Computed values

1. Fr2MnCl6 (space group Fm-3m): HISS volume 32.3 Å³/atom
2. TaRu3Al2 (space group P4/mmm): HSE volume 14.0 Å³/atom
3. ordered In0.25Al0.75As (space group Amm2): MACE-MPA-0 (machine-learned potential) volume 24.7 Å³/atom
4. LuSc3N4 (space group P-43m): GGA-PBEsol volume 14.8 Å³/atom